{"formula": "amorphous In-Ga mixed oxide with a molar In-to-Ga ratio of 1:1", "case": "O atom (bonded to 1 In and 2 Ga; 2.40 Å from the defect) at interstitial H (charge -1; as a hydroxyl; nearest metals Ga at 2.6 Å, In at 2.6 Å, In at 2.6 Å, Ga at 3.1 Å and In at 3.2 Å)", "xc": "HSE06 on r²SCAN geometries", "remark": "such values missed their lab check; a learned potential made the glass; it may ionize in a larger cell; metals trap two of the electrons, and in HSE06 such forms are almost never as stable as charge +1; includes a lasting rearrangement of the glass", "oxygen-17 quadrupolar coupling C_Q [MHz]": 5.43}
{"formula": "monoclinic hafnia", "case": "C at the O position paired with Ta at the Hf position (CO–TaHf), charge -1, on the O site with 4 Hf at 2.14 to 2.25 Å, atom: C with 1 Ta at 1.96 Å and 3 Hf at 2.17 to 2.22 Å, part of the defect", "xc": "r²SCAN ΔSCF", "remark": "such values missed their lab check", "C 1s core-level binding energy shift relative to interstitial C in charge state +4 [eV]": -11.65, "initial-state C 1s binding-energy shift with respect to the C interstitial with charge +4 [eV]": -10.15, "final-state relaxation contribution to the C 1s BE shift (reference: C interstitial at charge +4) [eV]": -1.50}
{"formula": "cubic diamond (carbon)", "case": "Pt substitutional (PtC), charge -2, spin 1, about C3v symmetry, nucleus: Pt with 7 C at 1.89 to 2.52 Å, part of the defect and with the most spin", "xc": "DFT-HSE06", "remark": "the ground state is unsure", "Voronoi spin population of the atom [electrons]": 0.635, "net s-electron spin within the atom's projector augmented-wave sphere [electrons]": -0.001, "l = 1 component of the spin population in the atom's PAW sphere [electrons]": 0.086, "d-projected spin magnetization within the atom's PAW sphere [electrons]": 0.415}
{"formula": "(101) surface of α-cristobalite SiO2 with 4.9 Q³ silanols/nm²", "case": "band of the Si-O stretch of OH bonded to Si (2 modes per cell) at the reacting site before the step Hf-O-H* + InMe3 → Hf-O-InMe2* + CH4 (earlier: HfCl4 binds at O-H and loses Cl as HCl, then H2O replaces the grafted group's Cl with OH, releasing HCl (three times)), supercell cross-section 1.6 nm²", "xc": "r²SCAN+rVV10", "average length of the bonds undergoing the stretching vibration [Å]": 1.615, "Cartesian interatomic force constant along the bond [eV/Å²]": 28.1, "assigned motion's contribution to the vibrational band [%]": 68}
{"formula": "amorphous In-Zn mixed oxide with a molar In-to-Zn ratio of 1:2", "case": "O atom (of a hydroxyl; neighbours Zn at 2.00 Å (which has 4 O), In at 2.17 Å (6 O), In at 2.24 Å (6 O); H at 1.020 Å; 1.02 Å from the defect) at interstitial H (charge +1; as a hydroxyl; nearest metals Zn at 2.3 Å, Zn at 2.4 Å, In at 2.4 Å, Zn at 2.4 Å and In at 2.8 Å), spectrum broadened by 1 eV, photon energies calibrated using the experimental ZnO peak", "xc": "r²SCAN with half a core hole", "remark": "such values missed their lab check; a learned potential made the glass", "E_onset (O K-edge, σ = 0.25 Mb) [eV]": 533.19, "center of mass of the O K-edge XAS spectrum between 528 and 548 eV [eV]": 540.17, "location of the 1st of 2 maxima in the O K-edge absorption cross-section [eV]": 534.8, "position of the 2nd of 2 oxygen K-edge absorption peaks [eV]": 540.8}
{"formula": "SiH2I2* scission to SiH2I* + I* on Si-terminated Mo3Si (110) precovered by 5.9 I nm⁻²", "case": "cell cross-section 1.35 nm^2", "xc": "harmonic transition-state theory on RPBE//rev-vdW-DF2", "remark": "only an estimate, as no saddle converged", "log₁₀(k_−1/s⁻¹), reverse step, per site with θ = 1 for each reacting adsorbate, T = 300 °C": 10.8}
{"formula": "uncovered (111) face of nickel", "case": "Cl atom (in ClMoO2; bonded to Mo) of the adsorbed product of the step MoO2Cl2 → MoO2Cl* + Cl*, adsorption density 1.20 nm⁻²", "xc": "r²SCAN+rVV10", "remark": "the product may have lower forms", "length of the Cl–Mo bond [Å]": 2.27, "vertical offset Δz from the highest non-H atom of the pre-adsorption surface [Å]": 3.6}
{"formula": "3-atom niobium nucleus on the surface of monolayer MoTe2", "case": "no chemical reaction with the support", "xc": "rev-vdW-DF2", "remark": "the same calculation in r2SCAN+rVV10 missed its lab check; the program warned about an electronic state; the heaped form may be barely stable, or a saddle", "heaped or upright minus flat-lying energy difference [eV]": 0.85}
{"formula": "HfO2:La (Pca2₁, La on 12.5% of cation sites, 3.12% of O sites vacant for charge balance), dopants filling adjacent (010) cation planes in turn", "case": "unstressed Hf28La4O62 supercell, single-domain, long axis labelled 1, positive 3 along the polarization relative to the fluorite parent phase", "xc": "DFT-r2SCAN", "remark": "not checked against measurements", "piezoelectric strain coefficient d33 [pm/V]": -2.3, "piezoelectric strain coefficient d31 [pm/V]": -4.3, "piezoelectric strain coefficient d32 [pm/V]": -2.4, "piezoelectric strain coefficient d15 [pm/V]": -4.9, "piezoelectric strain coefficient d24 [pm/V]": 4.5, "clamped-film piezoelectric coefficient d33,f along c [pm/V]": -4.28}
{"formula": "amorphous Al2O3 surface with F at an areal density of 7.2 atoms/nm²", "case": "C atom (bonded to H and 2 C; one of 3 alike) of intact adsorbed MgCp2, adsorption density 0.90 nm⁻²", "xc": "PBEsol ΔSCF on r²SCAN+rVV10 geometries", "remark": "its lab check passed, but had no case like this; one small patch, and a learned potential made the glass; the surface is metastable, as it has a lower form; partly dissociated, with a bond stretched by over 18%; a bond of the surface opens", "EB(C 1s) (adsorbate-free surface E_vac = 0, calibrated to one experimental line) [eV]": 290.75}
{"formula": "uncovered (0001) face of ruthenium", "case": "band of the antisymmetric deformation of CH3 bonded to Ru and Si (mixed with the antisymmetric deformation of CH3 bonded to Si; the higher in wavenumber of 2 such; 2 modes per cell) at the reacting site before the step Cl* + SiMe3* → SiMe3Cl (earlier: SiMe3Cl dissociates at its bond to Cl), supercell cross-section 1.0 nm²", "xc": "r²SCAN+rVV10", "remark": "not checked against measurements", "IR intensity per cell with the field normal to the surface [km/mol]": 0.1}
{"formula": "Sn_Ga near the a-SiO2/a-InGaZnO4 interface (model 2)", "case": "site in the amorphous InGaZnO4 film, 4.8 Å off interface 1, CN = 5 (O)", "xc": "TASK", "remark": "one site in one model; shallow levels aren't counted", "most stable charge state over the full EF range of the a-InGaZnO4 bandgap [e]": 1}
{"formula": "fluorinated silica glass (SiOF) at 7 at.% F (simulated as Si36F8O68)", "case": "reaction Si-O + HBr → Si-Br + H-O of one molecule with one Si-O bond, for one representative 1.62 Å Si–O bond, attacked Si coordinated by 4 O, leaving O by 2 Si, Si–O–Si angle 150°", "xc": "r²SCAN on r²SCAN+rVV10 geometries", "remark": "not checked against measurements; the glass is a bond-switching model", "encounter complex energy relative to the infinitely separated molecule and glass [eV]": 0.19}
{"formula": "H-terminated GaN(0001)-(2×2) with N adatoms", "case": "reaction NH2(g) + H* → NH3(g) (abstraction by a radical) at a surface N adatom, periodic surface cell, 1.05 nm²", "xc": "r²SCAN+rVV10", "ZPE(separated products) − ZPE(separated reactants) [eV]": 0.10}
{"formula": "protonolysis reaction Ti(CH3)Cl3 + (CH3)2NNH2 → Ti(CH3N(CH3)NH)Cl3 + CH4 in the gas phase", "xc": "PBE0-D3(BJ)//ωB97X-D3(BJ)", "remark": "the same calculation in ωB97M-V missed its lab check on transition metals' reaction enthalpies", "ΔH_rxn at 298 K [kJ/mol]": -165.3}
{"formula": "SiO2 on (001)-oriented Si (structure model 2)", "case": "Si dangling bond (backed by three Si, a centre of the Pb family) with added F near the interface, z = 1.1 Å into Si, with z = 0 at interface 1", "xc": "HISS", "remark": "one site in one model; the site was built around H, so may be tight; a lower structure may be missing; not checked against measurements", "energy of the passivation reaction with respect to free F2 molecules, for a Fermi level at the center of the Si bandgap (negative values exothermic) [eV]": -4.91, "passivation reaction energy ΔEr (products minus reactants, HF source, 1/2 H2 by-product, EF at mid-gap of Si) [eV]": -1.87}
{"formula": "amorphous In-Ga-Zn oxide (In:Ga:Zn = 3:2:1)", "case": "O atom (bonded to 3 In and 1 Zn; 3.10 Å from the defect) at interstitial H (charge -1; as H on metal; nearest metals In at 1.8 Å, Zn at 2.1 Å, Ga at 2.7 Å, Zn at 3.1 Å and Ga at 3.5 Å)", "xc": "LAK on r²SCAN geometries", "remark": "such values missed their lab check; a learned potential made the glass; usually not the lowest form at this charge", "oxygen-17 quadrupolar coupling C_Q [MHz]": 2.32}
{"formula": "H transfer to the surface (Si2H6* → SiH3SiH2* + H*) on the Si-terminated (112) slab of tetragonal MoSi2 with a preadsorbed F layer of 16.9 atoms nm⁻²", "case": "cell cross-section 1.24 nm^2", "xc": "harmonic transition-state theory on rev-vdW-DF2", "remark": "this method missed its lab check on clean surfaces' barriers; the surface itself rearranges; the layer rearranges into a higher form than its reference, and a lower one may exist; the layer has a lower arrangement that the search missed; may include a further rebuilding of the surface", "log₁₀(k_−1/s⁻¹), reverse step, per site with θ = 1 for each reacting adsorbate, T = 300 °C": 7.7}
{"formula": "hydroxylated wurtzite ZnO(10-10) with 3.0 terminal OH, 3.0 bridging OH and 3.0 H2O per nm²", "case": "O atom (in C5H7O2; bonded to C, and to Zn of the surface; one of 2 alike) of reacted acetylacetone (enol) (split into C5H7O2 (on Zn) and H (on O)), adsorption density 0.75 nm⁻²", "xc": "r²SCAN on r²SCAN+rVV10 geometries", "remark": "other products may be lower", "initial-state Bader charge of O (no core hole) [e]": -1.23, "QTAIM charge of O in the presence of the core hole, including the hole's charge [e]": -0.74, "screening electrons gained by the adsorbate with the core hole (Bader count, which overstates charge transfer)": 0.16, "peak-to-peak variation of the initial-state oxygen 1s shift among like atoms [eV]": 0.18}
{"formula": "Si dangling bond with N_3 back-bonding and an added H, near the Si3N4/GaN interface on the polar faces", "case": "interface 2 between GaN (N face, (000-1)) and amorphous Si3N4, 5.1 Å into the Si3N4", "xc": "DFT-r2SCAN", "remark": "one site in one model; a lower structure may be missing; a form with H as a separate proton is probably lower; not checked against measurements", "H binding energy at fixed charge state q = 0 (free-atom reference, positive = bound) [eV]": 4.02, "H binding energy Eb (free-atom reference, EF at the GaN VBM, positive = bound) [eV]": 3.05}
{"formula": "amorphous In-Ga-Zn oxide (In:Ga:Zn = 2:1:3)", "case": "Zn atom (bonded to 4 O; 2.77 Å from the defect) at an O vacancy holding one H (charge +1; as H on metal; the missing O was bonded to 3 In and 1 Zn; nearest metals In at 2.0 Å, In at 2.1 Å, Zn at 2.5 Å, In at 2.6 Å and Zn at 3.2 Å)", "xc": "DFT-r2SCAN", "remark": "such values missed their lab check; a learned potential made the glass; the sign means little, as η is near 1", "⁶⁷Zn quadrupolar coupling constant C_Q [MHz]": 20.4, "electric-field-gradient (EFG) asymmetry η": 0.90}
{"formula": "amorphous oxide with a metal composition of In:Ga:Zn = 2:1:2", "case": "O atom (bonded to 1 In, 1 Ga and 1 Zn; 3.55 Å from the defect) at an O vacancy (charge +2; the missing O was bonded to 3 In and 1 Zn; nearest metals Zn at 2.0 Å, In at 2.2 Å, In at 2.6 Å, Zn at 2.8 Å and In at 3.2 Å)", "xc": "DFT-r2SCAN", "remark": "such values missed their lab check; a learned potential made the glass", "oxygen-17 quadrupolar coupling C_Q [MHz]": 4.28, "electric-field-gradient (EFG) asymmetry η": 0.45}
{"formula": "h-BN", "sg": "P63/mmc", "case": "C on N's site next to O on N's site, at the measured lattice, charge +1, spin 1/2, about Cs symmetry", "xc": "PBEsol on HSE06 geometries", "total net spin on boron atoms [electrons]": 0.14, "total net spin on carbon atoms [electrons]": 0.49, "total net spin on nitrogen atoms [electrons]": 0.36, "total net spin on oxygen atoms [electrons]": 0.01}
{"formula": "V_S + 2H defect close to the a-HfO2/1L-MoS2 interface", "case": "1.5 Å from interface 1 in monolayer MoS2", "xc": "r²SCAN+rVV10", "remark": "one site in one model; the passivant doesn't stay bonded at the defect; a broken-symmetry spin state; its depth differs with its charge; the same calculation in HSE06 missed its lab check", "energy separation from the monolayer MoS2 VBM up to the (+1/0) transition level [eV]": 1.49}
{"formula": "H-covered Ge(110)", "case": "reaction GaCl3(g) + H* → GaCl2* + HCl(g) (exchange with a surface group; the two bonds swap partners) at a surface Ge atom, 1.36 nm² cell", "xc": "HSE06-D3(BJ)//r²SCAN+rVV10", "remark": "not checked against measurements", "adsorption energy before reaction (negative if bound) [eV]": -0.82, "overall reaction energy, from separated reactants to separated products [eV]": -0.13, "energy change from separated reactants to products still adsorbed on the surface [eV]": -0.39, "energy cost of desorbing the gaseous product from the surface [eV]": 0.26}
{"formula": "the reaction CHCHCHCHCCH2C* + O* → CHCCHCHCCH2C* + OH* on Ir(100)", "xc": "optB88-vdW//rev-vdW-DF2", "remark": "the same calculation in rev-vdW-DF2 missed its lab check", "activation barrier from reactants adsorbed at infinite separation [eV]": 1.32}
{"formula": "rhombohedral Ga2O3 (gallium(III) oxide)", "sg": "R-3c", "case": "corundum lattice, sheared along [2-1-10] on the (0001) plane, remaining stresses kept at zero", "xc": "HSE06 on r²SCAN geometries", "remark": "the same calculation in r2SCAN missed its lab check", "theoretical shear strength estimated at the r2SCAN peak-stress strain [GPa]": 9.11}
{"formula": "amorphous In-Ga mixed oxide with a molar In-to-Ga ratio of 3:1", "case": "In atom (bonded to 5 O at 2.07 to 2.19 Å), melt-quench model no. 7, without defects", "xc": "HSE06 on r²SCAN geometries", "remark": "such values missed their lab check, which had only other elements; a learned potential made the glass", "quadrupole coupling constant C_Q of ¹¹⁵In [MHz]": 371}
{"formula": "beta-Si3N4", "sg": "P63/m", "case": "interstitial Rh, charge +2, spin 1/2, about Ci symmetry, nucleus: N with 3 Si at 1.78 to 1.80 Å and 1 Rh at 2.29 Å, 2.29 Å from the atom with the most spin, mean of 2 alike, the lower in isotropic coupling's size of 2 such", "xc": "PBEsol on HSE06 geometries", "isotropic ¹⁴N hfcc [MHz]": 3.83, "nitrogen-14 anisotropic hyperfine parameter (A∥ − a)/2 [MHz]": 0.78, "Voronoi spin population of the atom [electrons]": 0.010}
{"formula": "greenockite (cadmium sulphide)", "case": "I at the S position (IS), using elemental reference phases for the atomic chemical potentials", "xc": "DFT-HSE06", "remark": "not checked against measurements", "E_form (EF at midgap) [eV]": 0.29, "stable charge state q at midgap EF [e]": 1, "formation energy in the +1 charge state with the Fermi level at the valence band maximum [eV]": -0.83}
{"formula": "gas-phase dissociation As(iPr)3 → As(iPr)2 + iPr", "xc": "PBE0-D3(BJ)//ωB97X-D3(BJ)", "remark": "not checked against measurements", "bond dissociation energy at 0 K [eV]": 2.32}
{"formula": "tetragonal STO", "sg": "I4/mcm", "case": "Zn at the Ti position (ZnTi), charge -1, spin 1/2, about C1 symmetry, nucleus: O with 2 Ti at 1.89 to 2.08 Å and 3 Sr at 2.70 to 2.79 Å, 5.1 Å from the atom with the most spin", "xc": "DFT-HSE06", "remark": "this charge is never the stable one; some of the distortion may be the host's own", "isotropic ¹⁷O HFCC [MHz]": -5.79, "A_dip(¹⁷O) (A∥ = A_iso + 2A_dip) [MHz]": -6.19, "Voronoi spin population of the atom [electrons]": 0.036, "net s-electron spin within the atom's projector augmented-wave sphere [electrons]": 0.001, "l = 1 component of the spin population in the atom's PAW sphere [electrons]": 0.033}